Calculated properties

## SrIr3B2 in P6/mmm
PBEsol, Reuss's bound at 300 K results
Reuss lower bound on the bulk modulus at T = 300 K from GGA-PBEsol: 228.1 GPa